Computed values

compound & space group & case & method & remark & result \\
\hline
Ga4AlPSb4 & R3m & Zn substituting for Ga (site 3 of 4), 1 in 12 & r2SCAN & - & electronic density of states near the Fermi level (within about 0.4 eV) 0.135 states/eV per atom \\
Pt$_7$Ni$_4$ & P$\bar{1}$ & - & BEEF-vdW & - & electronic density of states near the Fermi level (within about 0.4 eV) 1.405 states/eV per atom; spin polarization near the Fermi level -38.94 %; largest local magnetic moment (spin contribution) 0.775 Bohr magnetons \\
MgLaCu$_2$Ga$_2$ & C2/m & V$_{La}^{0}$, cell size N$_{atoms}$ = 24 & r²SCAN+SOC & - & electronic density of states near the Fermi level (within about 0.4 eV) 0.484 states/eV per atom \\
corundum-type Ti$_2$O$_3$ & - & Au$_{Ti}$, 6.25% Au doping & BEEF-vdW & doubtful: the average over energy may be far from the value at the Fermi level itself, and can even change the other way & electronic density of states near the Fermi level (within about 0.4 eV) 0.531 states/eV per atom \\
RhPt & P4/nmm & V$_{Pt}^{0}$, cell size N$_{atoms}$ = 32 & HSE06 & - & electronic density of states near the Fermi level (within about 0.4 eV) 0.974 states/eV per atom \\
BaPd$_4$SnP$_2$ & P4/mmm & V$_{Pd}^{0}$, cell size N$_{atoms}$ = 32 & r2SCAN & - & electronic density of states near the Fermi level (within about 0.4 eV) 0.524 states/eV per atom \\
MgPt$_2$Al & P4/mmm & Pt$_{Al}^{0}$, cell size N$_{atoms}$ = 32 & HSE06 & - & electronic density of states near the Fermi level (within about 0.4 eV) 0.194 states/eV per atom \\
Mo2Ru3Si3Ge2 & P2/m & - & r2SCAN & - & electronic density of states near the Fermi level (within about 0.4 eV) 0.593 states/eV per atom \\
antiperovskite La$_3$InC & - & - & LDA & - & electronic density of states near the Fermi level (within about 0.4 eV) 0.782 states/eV per atom \\
BaMg2AuSi & I4mm & - & r2SCAN & - & electronic density of states near the Fermi level (within about 0.4 eV) 0.393 states/eV per atom \\
ScNiSn & P$\bar{6}$2m & Sn$_{Sc}^{0}$, cell size N$_{atoms}$ = 27 & r2SCAN & - & electronic density of states near the Fermi level (within about 0.4 eV) 0.369 states/eV per atom \\
Hf$_2$TiRh$_2$NiAl$_3$ & Amm2 & - & PBEsol & - & electronic density of states near the Fermi level (within about 0.4 eV) 0.523 states/eV per atom \\
ZrTe$_3$ & P2$_1$/m & - & rev-vdW-DF2 & - & electronic density of states near the Fermi level (within about 0.4 eV) 0.311 states/eV per atom \\
Ti$_4$V$_2$C$_3$N$_3$ & P3m1 & O$_{N}$ (site 2 of 3), 11.1% O doping & TM & - & electronic density of states near the Fermi level (within about 0.4 eV) 0.416 states/eV per atom \\
ZrTe & P$\bar{6}$m2 & - & HSE06 & - & electronic density of states near the Fermi level (within about 0.4 eV) 0.144 states/eV per atom \\
V2Ru3Fe3 & R3m & Cu substituting for Fe (next to 1 Fe, 7 Ru and 6 V), 1 in 12 & PBEsol & - & electronic density of states near the Fermi level (within about 0.4 eV) 0.828 states/eV per atom; spin polarization near the Fermi level -2.21 %; total magnetic moment per cell 31.11 Bohr magnetons; largest local magnetic moment (spin contribution) 2.872 Bohr magnetons \\
NiSe$_2$ & I4$_1$/amd & Fe$_{Ni}$, sublattice concentration 1/8 & r2SCAN & - & electronic density of states near the Fermi level (within about 0.4 eV) 0.448 states/eV per atom; spin polarization near the Fermi level -7.45 %; total magnetic moment per cell 1.875 Bohr magnetons; largest local magnetic moment (spin contribution) 2.267 Bohr magnetons \\
Sc$_3$Ru$_2$Pt & P$\bar{3}$m1 & V$_{Sc}^{0}$ (next to 4 Pt and 4 Ru), cell size N$_{atoms}$ = 36 & HSE06 & - & electronic density of states near the Fermi level (within about 0.4 eV) 0.390 states/eV per atom \\
YTi$_2$Al$_4$ & I4/mmm & - & PBEsol & - & electronic density of states near the Fermi level (within about 0.4 eV) 0.947 states/eV per atom \\
Ba9In4 & I4/m & - & HISS & - & electronic density of states near the Fermi level (within about 0.4 eV) 0.996 states/eV per atom \\
PdSe2 & Pa-3 & Re substituting for Pd, 1 in 8 & TM & - & electronic density of states near the Fermi level (within about 0.4 eV) 0.568 states/eV per atom \\
Nb$_2$Ir$_9$Rh & P4/mmm & - & LDA & - & electronic density of states near the Fermi level (within about 0.4 eV) 0.784 states/eV per atom \\
TaSi$_2$ & P3$_2$12 & K$_{Ta}$, sublattice concentration 1/9 & PBEsol & - & electronic density of states near the Fermi level (within about 0.4 eV) 0.292 states/eV per atom \\
TaNb11 & P2/m & - & HSEsol & - & electronic density of states near the Fermi level (within about 0.4 eV) 1.194 states/eV per atom \\